hybrid DFT (HSE06) predicts that Ca11Mn2N10 (#8) has a maximum absolute site-projected moment within Mn spheres of 0.89 μB and a maximum absolute site-projected moment within N spheres of 0.12 μB.
hybrid DFT (HSE06) predicts that Ba5Pt2AlO11 (Pnma) has a maximum absolute site-projected moment within Pt spheres of 0.32 μB and a maximum absolute site-projected moment within O spheres of 0.20 μB.
hybrid DFT (HSE06) gives CoS2 (#12) a maximum absolute site-projected moment within Co spheres of 0.82 μB. Measurements on CoS2 (phase not stated) find an ordered moment of 0.92 μB (single crystal, for Co, 1.8 K, polarized neutron scattering).
hybrid DFT (HSE06) gives CeIrSb (#62) a maximum absolute site-projected moment within Ce spheres of 0.97 μB.
hybrid DFT (HSE06) gives SrLa3Ti4O12 (#1) a maximum absolute site-projected moment within Ti spheres of 0.66 μB.
hybrid DFT (HSE06) gives CaIn(PO4)2 (C2/m) a maximum absolute site-projected moment within O spheres of 0.28 μB.
hybrid DFT (HSE06) predicts that Ti3VSb2(PO4)6 (#146) has a maximum absolute site-projected moment within V spheres of 2.28 μB and a maximum absolute site-projected moment within Ti spheres of 0.69 μB.
hybrid DFT (HSE06) predicts that CrSnGeO6 (#102) has a maximum absolute site-projected moment within Cr spheres of 1.74 μB.
hybrid DFT (HSE06) predicts that BiCuO(AsO4) (#2) has a maximum absolute site-projected moment within Cu spheres of 0.77 μB.
hybrid DFT (HSE06) predicts that Ba2Mn3(SeO3)6 (#14) has a maximum absolute site-projected moment within Mn spheres of 4.30 μB.
hybrid DFT (HSE06) predicts that KMnScF6 (#163) has a maximum absolute site-projected moment within Mn spheres of 4.29 μB.
hybrid DFT (HSE06) predicts that LiLa2IrO6 (P21/c) has a maximum absolute site-projected moment within Ir spheres of 0.88 μB and a maximum absolute site-projected moment within O spheres of 0.18 μB.